[LDA] β-vanadia (P2₁/m, monoclinic), substitutional Pb on the vanadium site (Pb_V) (4-fold site), 1 in every 8 substituted: total magnetic moment per cell = 0.999 μB, maximum site-projected spin moment = 0.493 μB
[r2SCAN] BaPdAs, film with its surfaces parallel to the (11-20) planes, roughly 9 angstroms thick: DOS near EF (about ±0.2 eV) = 0.696 states/eV per atom
[r2SCAN+rVV10+SOC] Pb4SSe3 (Pmm2), neutral Cu interstitial, 32-atom cell: calculated electronic gap between occupied and empty levels = 0.000 eV
[PBEsol+U] La₂YScO₆ (R3, rhombohedral), substitutional Ba on the La site (Ba_La) (site 2 of 2), 1 in every 6 substituted: total magnetic moment per cell = 0.996 μB, maximum site-projected spin moment = 0.166 μB
[r2SCAN+SOC] Mo₂IrRh (Pmm2, orthorhombic), neutral antisite Rh on the Mo sublattice (Rh_Mo) (site 1 of 2), 32-atom host supercell: DOS near EF (about ±0.4 eV) = 0.696 states/eV per atom
[EV93] 2H-BaNiO3 (P63/mmc), Ta substituting for Ni, 1 in 6: total magnetic moment per cell = 0.999 μB, maximum site-projected spin moment = 0.348 μB
[PBEsol] yttrium orthoscandate (Pnma, orthorhombic), (001) facet, 5.4 Å slab: calculated minimum vertical band gap = 3.518 eV
[MACE-MPA-0 (machine-learned potential)] TaV₂Co₅ (I4/mmm, tetragonal) (remark: without LO-TO splitting): highest phonon wavenumber at q = 0 (without LO–TO splitting) = 256 1/cm